tetragonal MgZnC (magnesium zinc carbide) (space group P4/nmm), 1 + 1 superlattice / mBJ / strong optical absorption onset E_onset at 10 μm⁻¹: 2.987 eV / reflectivity at 589 nm: 26.59 % / refractive index n (λ = 589 nm): 3.120 / Im(ñ) at 589 nm: 0.161 / refractive index n (λ = 193 nm): 2.368 / Im(ñ) at 193 nm: 2.043
monoclinic CsRbHfF4Br2 (space group Cm), 1 + 1 superlattice / PBEsol / cell volume per atom: 26 Å³/atom